{"compound": "nitrided SiO2 on Si(110)", "system": "Si atom (bonded to 3 Si at 2.35 to 2.37 Å; 0.0 Å from the defect's centre; 0.6 Å into the Si from the interface) at a Si dangling bond (backed by three Si, a centre of the Pb family) (charge -1; 0.6 Å into the Si from the interface) in a stack", "method": "HSE06 ΔSCF", "remark": "atoms' shifts narrowly missed their lab check; one small model of the interface; the frozen core made Si's shifts 12% too large in test molecules", "core-level Si 2p binding-energy shift (relative to the mean line inside the Si without the defect) [eV]": -1.52}